First-principles data

Compound & Functional & Complexity factor N$_{v}$*K* at a hole doping level of 10²⁰ cm⁻³ and T = 600 K \\
\hline
WC-type zirconium monotelluride & Boltzmann transport at a constant relaxation time (r2SCAN's bands fitted to HSE06's, with spin-orbit coupling) & 3.0 \\
tetragonal tungsten silicide & Boltzmann transport at a constant relaxation time (r2SCAN's bands fitted to HSE06's, with spin-orbit coupling) & 1.0 \\